Calculated properties

Within GGA-PBEsol, a (100) film of Rh1 Si1 Ti1 (approximately 12 Å thick, with Nb on the outermost Ti sites) is found to have a density of states N(E) averaged over approximately EF ± 0.2 eV of 0.756 states/eV per atom, a spin polarization P close to the Fermi level of 4.89 % and a highest spin magnetic moment among all atomic sites of 0.261 μB.
the (11-20) Al1 As3 In4 Sb2 surface [R3m, rhombohedral] (6.5 Å thick film) was studied in HSE, where its VBM depth below vacuum equals 5.23 eV.
Within r²SCAN, the (0001) Er1 H3 O3 surface [P63/m, hexagonal] (7.0 Å thick film) (remark: not the ground state) is found to have an electron affinity (EA) of 2.12 eV.
the (100) Bi2 Ca3 H1 Na1 surface [Immm, orthorhombic] (6.9 Å thick film) was studied in r²SCAN, where its extent of the slab's atomic coordinates along the surface normal equals 6.187 Å and its separation of the closest pair of atoms equals 2.299 Å.
the (001) In2 Pd1 Sc1 surface [Cmcm, orthorhombic] (7.3 Å thick film) was studied in r2SCAN+D3(BJ)-ATM (remark: doubtful: the differences between the cells may be largely numerical noise or rounding), where its workfunction equals 4.04 eV.
An Al-on-Sn substitution (Al_Sn) in fluorite-type PtSn2 (1/16 substitution) was studied in HSE, where its substitution energy equals -0.74 eV.
the (11-20) Al3 Rh1 S6 surface [R-3, rhombohedral] (6.0 Å thick film) was studied in HISS (remark: doubtful: it includes the strain energy of another functional's geometry), where its γ_surf equals 0.63 J/m2.
the (100) Au1 In1 Sr1 surface [Pnma, orthorhombic] (3.8 Å thick film) was studied in r2SCAN+SOC, where its workfunction equals 3.39 eV.
VCr2Mn3 [P4/mmm] was studied in BEEF-vdW, where its density of states N(E) averaged over approximately EF ± 0.2 eV equals 1.379 states/eV per atom.
Within WC, the (001) F8 Zn2 Zr1 surface [C2/m, monoclinic] (12.8 Å thick film) (remark: doubtful: it includes the strain energy of another functional's geometry) is found to have a γ_surf of 0.19 J/m2.
Fe4 Ga1 In1 Y4 [C2/m, monoclinic] was studied in r2SCAN+rVV10, where its mean atomic volume equals 19.8 Å³ per atom.
The (100) surface of Al3B2As5 [Imm2] (5.6 Å film) was studied in GAM, where its workfunction equals 5.00 eV.
Within WC, the (101) Au1 Cu1 In4 surface [P4/mmm, tetragonal] (3.7 Å thick film) is found to have a workfunction of 3.90 eV.
Within mBEEF, Ba substituting for Ca (site 3 of 5) in SrCa11 [P4/mmm] (1 in 22) is found to have a density of states N(E) averaged over approximately EF ± 0.4 eV of 1.007 states/eV per atom.
the (11-20) Au1 Ba2 Mg1 surface [R3m, rhombohedral] (4.7 Å thick film) was studied in vdW-DF-C09, where its workfunction equals 1.45 eV.
A neutral Ca-on-Y antisite (Ca_Y) in Ca1 N1 Sn1 Y2 [P4/mmm, tetragonal] (30 atoms per supercell) was studied in r²SCAN, where its mean outward relaxation of the nearest neighbours around the defect equals 0.047 Å and its maximum host-atom displacement equals 0.047 Å.
Within r²SCAN, a neutral As interstitial in ZnMnAsO [P4mm] (32-atom cell) (remark: doubtful) is found to have a density of states N(E) averaged over approximately EF ± 0.4 eV of 0.266 states/eV per atom.
Ba5SSe4 [Immm] was studied in LDA (remark: doubtful: it includes the strain energy of another functional's geometry), where its formation energy per atom equals -2.08 eV/atom.
Within HSE, the (110) Ag2 Ba2 Ca3 surface [C2/m, monoclinic] (8.4 Å thick film) is found to have a workfunction of 2.53 eV.
cubic molybdenum monocarbide [Fm-3m, cubic] was studied in HSE, where its calculated energy gap equals 0.00 eV. Measurements on it find a band gap of 0 eV (NaCl type, a metal, no gap).
Hf2 S1 Zr1 [Cmcm, orthorhombic] was studied in r²SCAN, where its unit cell dimension a equals 3.586 Å, its unit-cell parameter b equals 10.10 Å, its unit cell dimension c equals 8.394 Å, its volumetric mass density equals 10.49 g cm⁻³, its mean distance to the closest neighbouring atom equals 2.679 Å and its mean bond length at the S site for 9-fold coordination equals 2.747 Å.
the (11-20) Ba1 La1 P2 Pd2 surface [P-3m1, trigonal] (4.2 Å thick film) was studied in r²SCAN, where its workfunction equals 3.10 eV.
lithium fluorosulfonate [C2/m, monoclinic] was studied in mBEEF (remark: doubtful: it includes the strain energy of another functional's geometry), where its formation energy per atom equals -2.06 eV/atom.
A Zn-on-Ge substitution (Zn_Ge) (site 3 of 3) in triclinic CaGe2O5 (1/8 substitution) was studied in GGA-PBEsol, where its total spin moment per cell equals 2 μB and its highest spin magnetic moment among all atomic sites equals 0.362 μB.